Simulation summary

formula & system & theory & result \\
\hline
the first intermediate in the aqueous cleavage of the In-As bond of In(OH)2(H2O)-AsH2 (a cluster model of InAs) by acetic acid & 3 further explicit waters, etchant at 1 mol/L, a path on which the metal first binds the new group; at this point: with the bond whole and a new group other than water on the metal & B3LYP-D4/C-PCM & In(central)–As(leaving) bond length 2.587 Å \\
second saddle point along the reaction path for In–As bond rupture by HF in water-solvated InCl$_2$(H$_2$O)-AsH$_2$ (cluster model for InAs) & 3 further explicit waters, etchant at 1 mol/L, a path on which the metal first binds the new group; at this point: H transfer & B3LYP-D4/C-PCM & In(central)–As(leaving) bond length 2.583 Å; imag. freq. (abs. value) 691 cm⁻¹ \\
second transition state in the aqueous cleavage of the In-As bond of In(OH)2(H2O)-AsH2 (a cluster model of InAs) by acid hydrolysis with H3O⁺ & 3 further explicit waters, etchant at 1 mol/L, hydrolysis; at this point: In-As breaks & B3LYP-D4/C-PCM & In(central)–As(leaving) bond length 3.515 Å; imag. freq. (abs. value) 77 cm⁻¹ \\
first transition state for In-As bond breaking in aqueous etching of InAs (cluster model In(OH)$_2$(H$_2$O)-AsH$_2$, H2O attack assisted by NH$_3$) & 3 further explicit waters, etchant at 1 mol/L, a path on which the metal first binds the new group; at this point: In-N forms & B3LYP-D4/C-PCM & In(central)–As(leaving) bond length 2.590 Å; imag. freq. (abs. value) 159 cm⁻¹; length of the forming In–N bond 2.932 Å; ∠(incoming group···central atom–leaving group) 83 degrees \\
second intermediate species formed as HBr splits the indium–arsenic bond of InCl$_2$(H$_2$O)-AsH$_2$ (a cluster mimicking InAs) in aqueous solution & 3 further explicit waters, etchant at 1 mol/L, its parts already together, a path on which the metal first binds the new group; at this point: with the bond whole and a new group other than water on the metal & B3LYP-D4/C-PCM & In(central)–As(leaving) bond length 2.777 Å; indium–bromine distance in the new bond 2.653 Å; angle θ between the newly formed bond and the bond to the leaving group (LG) 91 degrees \\
first transition state in the aqueous cleavage of the In-As bond of InCl2(H2O)-AsH2 (a cluster model of InAs) by acid hydrolysis with H3O⁺ & 3 further explicit waters, etchant at 1 mol/L, hydrolysis; at this point: H transfer & B3LYP-D4/C-PCM & In(central)–As(leaving) bond length 2.585 Å; imag. freq. (abs. value) 877 cm⁻¹ \\